{"formula": "gas-phase dissociative ionization e⁻ + TaCl5(SMe2) → TaCl5⁺ + Me2S + 2 e⁻", "xc": "r2SCAN-D4//ωB97X-D3(BJ)", "remark": "not checked against measurements", "thermodynamic threshold (T = 0 K) [eV]": 10.99}
{"formula": "C2/m β-Ga2O3 with 8.33% Si-for-Ga substitution (3.2×10²¹ dopants per cm³)", "case": "dopants: neutral and periodic, site neighbors: 4 O, lattice: undoped r2SCAN, SOC: off", "xc": "LAK on r2SCAN geometries", "remark": "the same calculation in HSE06 missed its lab check", "a-axis optical mass m*_opt (undoped host, rigid bands, same electron concentration) [m₀]": 0.614, "Drude optical mass parallel to b for the undoped host bands rigidly filled with the same number of conduction electrons [m₀]": 0.578, "optical effective mass perpendicular to the ab plane of the undoped host in the rigid-band approximation at the same electron concentration [m₀]": 0.570}
{"formula": "ferroelectric orthorhombic zirconium oxide", "case": "beryllium at the zirconium position (BeZr)", "xc": "DD-RSH-CAM", "remark": "this charge state isn't settled", "r_min(Be–O), charge state q = +3 [Å]": 1.61, "Be dopant offset from the lattice site at q = +3 [Å]": 0.93, "r_min(Be–O), charge state q = +1 [Å]": 1.58, "Be dopant offset from the lattice site at q = +1 [Å]": 1.02, "r_min(Be–O), charge state q = 0 [Å]": 1.62, "Be dopant offset from the lattice site at q = 0 [Å]": 0.83}
{"formula": "added Na atom in a-SiBCN (8% H)", "case": "q = +1, mean over supercells", "xc": "r²SCAN", "remark": "the glass is a bond-switching model; the guest binds to a flaw of the glass in some cells", "QTAIM charge of Na at the start of migration [e]": 0.89, "M_tot (initial state of migration) [Bohr magnetons]": 0, "shortest interatomic distance to Na in the initial state of migration [Å]": 2.41, "distortion energy of the amorphous matrix in the initial state of migration [eV]": -0.24}
{"formula": "amorphous Si3N4 surface with 4.3 NH2 and 4.3 NH groups per nm²", "case": "O atom (in CH3O3S; bonded to S; one of 2 alike) of reacted MeSO3H (split into CH3O3S (on Si) and H (on N)), surface coverage 0.86 nm⁻²", "xc": "HSE06 ΔSCF on r2SCAN+rVV10 geometries", "remark": "not checked against measurements; one small patch, and a learned potential made the glass; the surface is metastable, as it has a lower form; other products may be lower", "chemical shift ΔE_b of the O 1s photoelectron line against S-bonded O in methanesulphonic acid vapour [eV]": -1.81}
{"formula": "clean (010)-oriented NiSi surface (Pnma convention, b shorter than a and c)", "case": "surface Ni atom (bonded to 4 Si, and to 2 C of the adsorbate; 0.3 Å above the adsorbate-free surface's top heavy atom) beside intact adsorbed thiophene, surface coverage 0.89 nm⁻²", "xc": "RPBE ΔSCF on r2SCAN+rVV10 geometries", "remark": "its lab check passed, but had no case like this; the thin slab distorts; the surface is metastable, as it has a lower form; its calibration, in a metal, may not carry over", "Ni 2p3/2 core-level binding energy relative to E_F (calibrated against one experimental peak) [eV]": 853.19}
{"formula": "aqueous cleavage of the Si-P bond of SiH2(OH)-PH2 (a cluster model of phosphorus-doped silicon) by F⁻", "case": "with 3 extra explicit water molecules and 1 M etchant, via an associative route", "xc": "ωB97M-V/C-PCM//B3LYP-D4", "remark": "this method missed its lab check", "ΔG of the reactant complex vs. separated reactants (25 °C) [kJ/mol]": 18.8, "Gibbs energy of activation Δ‡G for TS1 measured from the isolated reactants (formation of the Si-F bond, 25 °C) [kJ/mol]": 36.9, "ΔG of the first intermediate (adduct) vs. separated reactants at 25 °C [kJ/mol]": 21.8, "Gibbs free energy of TS2 (Si–P bond cleavage) relative to the separated reactants at 25 °C [kJ/mol]": 29.3, "Gibbs energy of the 2nd intermediate with respect to the infinitely separated reactants at 25 °C (bond ruptured, new group attached to the centre) [kJ/mol]": 19.1, "Gibbs energy ΔG of transition state 3 (hydrogen transfer step) with respect to infinitely separated reactants at 25 °C [kJ/mol]": 21.7}
{"formula": "electron-impact dissociative attachment of SiH2FCl gas forming SiH2Cl and F⁻", "xc": "ωB97M-V//ωB97X-D3(BJ)", "remark": "not checked against measurements", "thermodynamic threshold (T = 0 K) [eV]": 3.27}
{"formula": "free-standing (001) slab of polar orthorhombic (Pca21) HfO2 with 2 cation layers", "case": "polar axis [001], no adsorbates, faces labeled by the initial (as-cut) polarization direction", "xc": "HSE06 on r2SCAN+rVV10 geometries", "remark": "not checked against measurements; the film left that phase as it relaxed, and what it became depends on the search; the k-mesh can miss a band edge", "ionisation energy of the positively polarised face [eV]": 8.29, "ionisation energy I of the surface with negative bound charge [eV]": 8.29, "χ (P⁺ surface) [eV]": 2.36, "electron affinity of the negative polar surface [eV]": 2.36, "calculated bandgap (counting any surface states) [eV]": 5.94}
{"formula": "unimolecular gas-phase decomposition of TiCl4(OH2) to TiCl4 + H2O", "xc": "r2SCAN-D4//ωB97X-D3(BJ)", "remark": "not checked against measurements", "bond strength (BDE, 0 K) [eV]": 0.32}
{"formula": "diamond cubic elemental silicon", "case": "yttrium at an interstitial site (Y(i)), most stable configuration of each charge state", "xc": "r²SCAN", "remark": "the spin is unsure", "(+1/0) defect level above the top of the valence band [eV]": 0.63, "pressure coefficient of the (+1/0) transition level relative to the valence band maximum [meV/GPa]": -17, "pressure derivative of the (+1/0) level depth below the conduction-band minimum [meV/GPa]": -1}
{"formula": "gas-phase dissociation Se(NMe2)(OH) → Se(NMe2) + OH", "xc": "r2SCAN-D4//ωB97X-D3(BJ)", "remark": "not checked against measurements", "bond strength (BDE, 0 K) [eV]": 2.46}